With LDA (VWN), we obtain for Co<sub>2</sub>CuW in No. 139 an average DOS within approximately ±0.2 eV of the Fermi level of 0.552 states/eV per atom and an average Fermi velocity of 3.891 10⁵ m/s. Calculations on Ru<sub>2</sub>Te in No. 194 with DFT (PBEsol) yield a single-crystal elastic constant C33 of 241.7 GPa, a single-crystal elastic constant C44 of 66.09 GPa, a Hill-averaged Poisson ratio of 0.373, a longitudinal sound velocity v<sub>l</sub> (polycrystalline) of 5.013 km/s, a transverse acoustic velocity v<sub>T</sub> in polycrystalline form of 2.255 km/s and a Θ<sub>D</sub> (elastic) of 292.7 K. Calculations on O<sub>3</sub>SnZn in No. 155 with DFT (PBEsol) (remark: without LO-TO splitting) yield a highest Γ-point phonon frequency of 644 cm^-1. Calculations on CaCuSe<sub>4</sub>Zn<sub>2</sub> in No. 121 (+2.4% [110] uniaxial strain) with DFT (PBEsol) (remark: doubtful: the average over energy may be far from the value at the Fermi level itself, and can even change the other way) yield an average DOS within approximately ±0.2 eV of the Fermi level of 0.934 states/eV per atom. Calculations on ITe<sub>2</sub> in No. 12 with rev-vdW-DF2 (remark: without LO-TO splitting) yield a highest Γ-point phonon frequency of 168 cm^-1. With r2SCAN-L, we obtain for In2Te in P63/mmc (on the lattice of In2Se) an average DOS within approximately ±0.2 eV of the Fermi level of 0.425 states/eV per atom. With MACE-MPA-0 (machine-learned potential), we obtain for Ca2LuSbO6 in C2/m a mean atomic volume of 13 Å3/atom. Calculations on CdMnNi<sub>2</sub> in No. 139 with DFT-LDA yield an average DOS within approximately ±0.4 eV of the Fermi level of 0.466 states/eV per atom, a modulus of rigidity (Hill average) of 66.43 GPa, a Hill-averaged Young's modulus of 177.1 GPa, a frequency of the highest optical mode at Γ in the computed cell of 262.8 cm^-1, a maximum site-projected spin moment of 3.344 Bohr magnetons and a magnetocrystalline anisotropy energy (MAE, easy axis positive) of 0.003 meV atom⁻¹. Calculations on BaBiSSe in No. 160 with r2SCAN meta-GGA (remark: doubtful) yield a unit cell dimension c of 18.82 angstrom. With HSE06 hybrid DFT, we obtain for Al<sub>5</sub>AsGaSb<sub>5</sub> in No. 1 an enthalpy of formation of -0.3 eV atom⁻¹. Calculations on HfFeCu4 in F-43m with BLYP yield a net magnetic moment μ of 0.3 Bohr magnetons per atom. With r2SCAN meta-GGA, we obtain for ThCr2Si2-type BaPd2As2 in I4/mmm (at 4.5 GPa) a mean atomic volume of 20 Å3/atom. Calculations on MgSe<sub>4</sub>Sn<sub>2</sub>Sr in No. 65 with r2SCAN meta-GGA yield a R(589 nm) of 48.70 %, a real refractive index (589 nm) of 3.900, an optical extinction coefficient at a wavelength of 589 nm of 2.529, a real refractive index (193 nm) of 1.556 and an optical extinction coefficient at a wavelength of 193 nm of 1.834. Calculations on F<sub>6</sub>SbTl in No. 148 with HSE06 hybrid DFT yield an electron effective mass m* of 0.97 m_e. Calculations on TaTl<sub>2</sub>Zn in No. 123 with MACE-MPA-0 (machine-learned potential) yield a mean atomic volume of 20 Å3/atom. Calculations on As<sub>2</sub>F<sub>2</sub>O<sub>6</sub>Ti in No. 164 with evGW0@r2SCAN yield a calculated smallest valence-to-conduction band gap at the same k-point of 5.392 eV. Calculations on Nb<sub>3</sub>W<sub>2</sub> in No. 12 (constrained to the V<sub>3</sub>W<sub>2</sub> lattice) with r2SCAN meta-GGA yield an average DOS within approximately ±0.2 eV of the Fermi level of 0.472 states/eV per atom, a modulus of rigidity (Hill average) of 137.3 GPa, a Hill-averaged Young's modulus of 372.0 GPa, a Hill-averaged Poisson ratio of 0.355, a longitudinal sound velocity v<sub>l</sub> (polycrystalline) of 6.377 km/s and a transverse acoustic velocity v<sub>T</sub> in polycrystalline form of 3.022 km/s. Calculations on Ca2ZnSb2 in C2/m (+2% biaxial strain in the (010) plane) with r2SCAN+SOC (remark: doubtful: the gap is so narrow that the bands may be crossed or inverted) yield a calculated band gap of 0.1 eV. Calculations on AlAs<sub>4</sub>Ga<sub>5</sub>N<sub>2</sub> in No. 8 (-3% [001] uniaxial strain) with DFT (PBEsol) yield a mean atomic volume of 18 Å3/atom. With r2SCAN meta-GGA, we obtain for F<sub>2</sub>O<sub>3</sub>Pb<sub>2</sub>Ti in No. 129 an enthalpy of formation of -2.6 eV atom⁻¹. With rMGGAC, we obtain for ordered Mg<sub>0.5</sub>Zn<sub>0.5</sub>Ag in No. 123 an average DOS within approximately ±0.2 eV of the Fermi level of 0.256 states/eV per atom. With r2SCAN+rVV10, we obtain for SnAu2H8 in P-1 (+1.6% uniaxial strain along [100]) (remark: doubtful: the average over energy may be far from the value at the Fermi level itself, and can even change the other way) an average DOS within approximately ±0.4 eV of the Fermi level of 0.035 states/eV per atom. Calculations on Au<sub>3</sub>MnTi<sub>4</sub> in No. 123 with MACE-MPA-0 (machine-learned potential) yield an incompressibility of 127 GPa. With BEEF-vdW, we obtain for TiPdGe in Pnma (+1% uniaxial strain along [001]) (remark: doubtful: the average over energy may be far from the value at the Fermi level itself, and can even change the other way) an average DOS within approximately ±0.4 eV of the Fermi level of 0.510 states/eV per atom.